DFT results

formula	symmetry	method	remark	energy of mixing from Ga6Se3S2 and Ga6Te3S2 in the R-3m structure [meV/atom]
ordered Ga₆Te₀.₅Se₂.₅S₂	P2/m, #10	r2SCAN	doubtful: it includes the strain energy of another functional's geometry	3.115